{"compound": "ZrHfAsP (11-20) surface", "space_group": "P-6m2", "system": "3.7-Å-thick slab", "method": "DFT-r2SCAN", "density of states within about 0.2 eV of the Fermi level [states/eV per atom]": 0.438}
{"compound": "NbFeNi2 intermetallic", "space_group": "I4/mmm", "method": "PBEsol+SOC", "density of states within about 0.2 eV of the Fermi level [states/eV per atom]": 0.815, "largest spin moment on one atom [μB]": 1.669, "largest orbital moment on one atom, in size [μB]": 0.048}
{"compound": "Sc5Ru4Ga", "space_group": "P4/mmm", "system": "(110) surface, 9.1 Å film", "method": "DFT (LDA)", "density of states within about 0.2 eV of the Fermi level [states/eV per atom]": 0.817}
{"compound": "BaSrF2", "space_group": "R-3m", "system": "(11-20) surface, 11.0 Å film", "method": "DFT-r2SCAN", "density of states within about 0.2 eV of the Fermi level [states/eV per atom]": 0.280}
{"compound": "L21 AlRh2Mn", "method": "optB86b-vdW", "density of states within about 0.2 eV of the Fermi level [states/eV per atom]": 0.626, "mean Fermi velocity [10⁵ m/s]": 2.042, "spin polarisation near the Fermi level [%]": 85.73, "largest spin moment on one atom [μB]": 3.357}
{"compound": "Y2Cu2Ga", "space_group": "C2/c", "method": "optPBE-vdW", "density of states within about 0.2 eV of the Fermi level [states/eV per atom]": 0.760}
{"compound": "MgPt2In intermetallic", "system": "thin (100)-oriented layer, thickness ≈ 8 Å, indexed as {110} in the underlying tetragonal cell, Sn substituted for the outermost In", "method": "DFT-r2SCAN", "remark": "doubtful", "density of states within about 0.2 eV of the Fermi level [states/eV per atom]": 0.335}
{"compound": "Ta5Rh", "space_group": "P4/mmm", "method": "r²SCAN+D3(BJ)-ATM", "density of states within about 0.2 eV of the Fermi level [states/eV per atom]": 0.766}
{"compound": "SrCuZn3 intermetallic", "space_group": "Cmcm", "method": "DFT-PBEsol", "density of states within about 0.2 eV of the Fermi level [states/eV per atom]": 0.587, "shear modulus (Hill average) [GPa]": 15.53, "Young's modulus (Hill average) [GPa]": 42.91, "Poisson's ratio (Hill average)": 0.381, "longitudinal speed of sound in a polycrystal [km/s]": 3.644, "transverse speed of sound in a polycrystal [km/s]": 1.597}
{"compound": "Pd4Cu5 intermetallic", "space_group": "Immm", "method": "DFT-PBEsol", "density of states within about 0.2 eV of the Fermi level [states/eV per atom]": 0.532, "shear modulus (Hill average) [GPa]": 58.91, "Young's modulus (Hill average) [GPa]": 159.7, "Poisson's ratio (Hill average)": 0.355, "longitudinal speed of sound in a polycrystal [km/s]": 4.957, "transverse speed of sound in a polycrystal [km/s]": 2.350}
{"compound": "Ti2CrCo intermetallic", "space_group": "Fm-3m", "system": "(110) face, 8.4-Å-thick slab", "method": "vdW-DF-C09", "density of states within about 0.2 eV of the Fermi level [states/eV per atom]": 1.044, "spin polarisation near the Fermi level [%]": -23.35, "largest spin moment on one atom [μB]": 2.644}
{"compound": "vanadium gallium carbide (V2GaC)", "space_group": "P6_3/mmc", "method": "DFT (LDA)", "density of states within about 0.2 eV of the Fermi level [states/eV per atom]": 0.582}
{"compound": "TaAlB", "space_group": "Cmcm", "system": "(001) surface, 7.7 Å film", "method": "DFT-r2SCAN", "density of states within about 0.2 eV of the Fermi level [states/eV per atom]": 0.319}
{"compound": "Mg5Y intermetallic", "system": "thin (101)-oriented layer, thickness ≈ 13 Å, indexed as {301} in the underlying tetragonal cell, Ca substituted for the outermost Mg", "method": "DFT-PBEsol", "density of states within about 0.2 eV of the Fermi level [states/eV per atom]": 0.874}
{"compound": "MgAg3 intermetallic", "system": "thin (0001)-oriented layer, around 7 angstroms thick, outermost silver swapped out for cadmium", "method": "WC", "density of states within about 0.2 eV of the Fermi level [states/eV per atom]": 0.415}
{"compound": "UIrAl intermetallic", "space_group": "P-62m", "system": "(10-10) face, 5.9-Å-thick slab", "method": "DFT-r2SCAN", "density of states within about 0.2 eV of the Fermi level [states/eV per atom]": 0.920, "spin polarisation near the Fermi level [%]": 37.92, "largest spin moment on one atom [μB]": 2.558}
{"compound": "palladium silver telluride (Pd3AgTe)", "space_group": "P2_1/m", "system": "(010) face, 7.1-Å-thick slab", "method": "HISS", "density of states within about 0.2 eV of the Fermi level [states/eV per atom]": 0.281}
{"compound": "Au6Ag5Cu intermetallic", "space_group": "Immm", "system": "(001) face, 6.1-Å-thick slab", "method": "DFT-HSE06", "remark": "doubtful", "density of states within about 0.2 eV of the Fermi level [states/eV per atom]": 0.313}
{"compound": "gold chromium telluride (AuCrTe2)", "space_group": "R-3m", "system": "(11-20) face, 9.9-Å-thick slab", "method": "DFT-PBEsol", "density of states within about 0.2 eV of the Fermi level [states/eV per atom]": 0.251, "spin polarisation near the Fermi level [%]": 72.44, "largest spin moment on one atom [μB]": 3.328}
{"compound": "Ru2IrCo4 intermetallic", "space_group": "R3m", "system": "(11-20) face, 6.5-Å-thick slab", "method": "vdW-DF-C09", "density of states within about 0.2 eV of the Fermi level [states/eV per atom]": 1.379, "spin polarisation near the Fermi level [%]": -19.35, "largest spin moment on one atom [μB]": 1.726}
{"compound": "Rh2NiAl3 intermetallic", "space_group": "P4/mmm", "system": "(110) face, 4.2-Å-thick slab", "method": "DFT-PBEsol", "density of states within about 0.2 eV of the Fermi level [states/eV per atom]": 0.604}
{"compound": "SrCa4Mg", "space_group": "P4/mmm", "system": "(110) surface, 8.5 Å film", "method": "HSE12s", "density of states within about 0.2 eV of the Fermi level [states/eV per atom]": 0.959}
{"compound": "HfCu2 intermetallic", "space_group": "P6/mmm", "system": "(10-11) face, 11.2-Å-thick slab", "method": "r²SCAN+SOC", "density of states within about 0.2 eV of the Fermi level [states/eV per atom]": 0.639}
{"compound": "PtAgBi2", "space_group": "P-3m1", "system": "(10-10) surface, 11.5 Å film", "method": "r²SCAN+SOC", "density of states within about 0.2 eV of the Fermi level [states/eV per atom]": 0.418}